Computed values

Randomly distributed substitutional Ru on Al sites in aluminium in Fm-3m (defect-to-lattice-site ratio 2.9:100) was studied in DFT (PBEsol), where its minimum Ru–Ru nearest-neighbor distance equals 3.10 Å, its minimum Ru–Al nearest-neighbor distance equals 2.61 Å and its minimum Al–Al nearest-neighbor distance equals 2.62 Å.
Randomly distributed substitutional Ru on Zr sites in zirconium(III) nitride in Fm-3m (concentration 24% on the zirconium sublattice, 12.0 per 100 sites overall) was studied in DFT (PBEsol), where its minimum Ru–Ru nearest-neighbor distance equals 2.66 Å, its minimum Ru–Zr nearest-neighbor distance equals 2.61 Å, its minimum Ru–N nearest-neighbor distance equals 1.94 Å, its minimum Zr–Zr nearest-neighbor distance equals 2.94 Å, its minimum Zr–N nearest-neighbor distance equals 2.03 Å and its minimum N–N nearest-neighbor distance equals 2.63 Å.